Calculated properties

monoclinic hafnium(IV) oxide, point defect Cu(i), net spin moment: 0 μB for charge +3, 1 μB for charge +2 / HISS (remark: the host also self-traps holes; such values missed their lab check) / vertical photoionization energy (hole release from charge +3): 2.10 eV